Calculated properties

Mg3B17N14 in P-6m2 by DFT (r2SCAN) => E_form -1.09 eV/atom
ZrTaAsS in P3m1 by r2SCAN+rVV10 => E_form -1.21 eV/atom
SrBi4Ta2O11Te in Pmc21 by r2SCANh => E_form -2.15 eV/atom
LiNb3 in Pm-3n by DFT (r2SCAN) => E_form 0.39 eV/atom
Mo6O3Br8 in Pm-3m by DFT (r2SCAN) => E_form -0.92 eV/atom
Zn4InO5(NO3) in P21 by r2SCAN+rVV10 => E_form -1.26 eV/atom
Hf2Nb3Cu2 in Cmmm by DFT (r2SCAN) => E_form 0.04 eV/atom
Cs2LiVO4 in I-4 by DFT (r2SCAN) => E_form -2.41 eV/atom
BaLa2Hf(BO3)4 in P-1 by DFT (r2SCAN) => E_form -3.22 eV/atom
Fe3Ag2Au3 in P4/mmm by DFT (r2SCAN) => E_form -0.01 eV/atom
CoAs2 in P21/c by DFT (r2SCAN) => E_form -0.28 eV/atom; vs observed: formation enthalpy = -92.1 kJ/mol
SiO(SO3) in I-4 by r2SCAN+rVV10 => E_form -1.96 eV/atom
vanadium dioxide fluoride in Pmmn by r2SCAN+rVV10 => E_form -2.60 eV/atom
Y5RhAu9 in Cm by DFT (r2SCAN) => E_form -0.87 eV/atom
yttrium nickelate in P21/c by r2SCAN+U => E_form -2.51 eV/atom
FeCo2Ni3Pt3 in C2 by DFT (r2SCAN) => E_form -0.14 eV/atom
K5CuO4 in P21/c by r2SCAN+U => E_form -1.19 eV/atom
ZnPt2O5 in Cc by hybrid DFT (HSE06) => E_form -0.70 eV/atom
ordered MgCuSn0.5Ge0.5 in P-4m2 by DFT (r2SCAN) => E_form -0.15 eV/atom
TiGa3 in Pm-3m by DFT (r2SCAN) => E_form -0.33 eV/atom
HfTaWB2 in Amm2 by DFT (r2SCAN) => E_form -0.64 eV/atom
LuAu3O6 in C2/m by DFT (r2SCAN) => E_form -1.11 eV/atom
Y3InTe6 in Cmc21 by DFT (r2SCAN) => E_form -1.33 eV/atom
SmNiB4 in Cmmm by DFT (r2SCAN) => E_form -0.50 eV/atom